RuNi (P-3m1) by RPA@r²SCAN -> E_f 0.11 eV/atom
Ta2WCo (Fm-3m) by AM05 -> E_f -0.06 eV/atom
antiperovskite Sc3InN (Pm-3m) by r2SCAN -> E_f -1.29 eV/atom
BaSrCd2Zn2 (P-3m1) by HSE06 -> E_f -0.25 eV/atom
TiMoCN (Pmm2) by AM05 (remark: doubtful: it includes the strain energy of another functional's geometry) -> E_f -0.61 eV/atom
In2PN (P3m1) by HSE06 (remark: doubtful: it includes the strain energy of another functional's geometry) -> E_f 0.03 eV/atom
Cd3Zn2S3Se2 (R3m) by mBEEF -> E_f -0.75 eV/atom
Mg5ZnTe2SSe3 (P1) by PBEsol -> E_f -1.02 eV/atom